Simulation summary

LDA gives a thin film exposing the (001) face of Al$_{5}$Cu (film thickness ~13 Å, {111}-oriented with respect to the parent cubic axes, Ga in place of the outermost Al) an average nearest-neighbor distance ⟨d$_{NN}$⟩ of 2.634 Å, a vertical distance between the top and bottom atoms of 11.79 Å and a substituent–host nearest-neighbor distance in the film of 2.802 Å.
r2SCAN+D3(BJ) gives a 2D sheet of InScSe$_{3}$ [P3m1, trigonal] (N = 2 layers) an average nearest-neighbor distance ⟨d$_{NN}$⟩ of 2.582 Å, a vertical distance between the top and bottom atoms of 16.44 Å and a mean interlayer spacing ⟨d⟩ of 9.803 Å.
PBE predicts that TiZrSr$_{2}$O$_{6}$ (100) [I4/m, tetragonal] (5.7 Å thick film) has an average nearest-neighbor distance ⟨d$_{NN}$⟩ of 2.023 Å, a height difference between the highest and lowest nuclei in the film of 4.815 Å and a min. internuclear distance of 1.774 Å.
PBEsol predicts that a (110) film of HfRu (about 11 Å thick, with Ga for the outermost Hf) has an average nearest-neighbor distance ⟨d$_{NN}$⟩ of 2.643 Å, a vertical distance between the top and bottom atoms of 8.679 Å and a substituent–host nearest-neighbor distance in the film of 2.653 Å.
r2SCAN gives AlIn$_{2}$Sc$_{2}$N$_{5}$ (100) [C2/m, monoclinic] (18.3 Å thick film) an average nearest-neighbor distance ⟨d$_{NN}$⟩ of 2.149 Å, a height difference between the highest and lowest nuclei in the film of 17.38 Å and a min. internuclear distance of 1.877 Å.
PBEsol gives the (001) surface of Co3Se4 [C2/m] (15.8 Å film) an average nearest-neighbor distance ⟨d$_{NN}$⟩ of 2.299 Å, a height difference between the highest and lowest nuclei in the film of 15.13 Å and a min. internuclear distance of 2.218 Å.
PBEsol gives the (100) surface of WMoSi4 [C2/m] (7.8 Å film) an average nearest-neighbor distance ⟨d$_{NN}$⟩ of 2.531 Å, a height difference between the highest and lowest nuclei in the film of 6.303 Å and a min. internuclear distance of 2.519 Å.
r2SCAN predicts that the (010) surface of MgCd2S3 [Imm2] (18.4 Å film) has an average nearest-neighbor distance ⟨d$_{NN}$⟩ of 2.466 Å, a height difference between the highest and lowest nuclei in the film of 16.57 Å and a min. internuclear distance of 2.421 Å.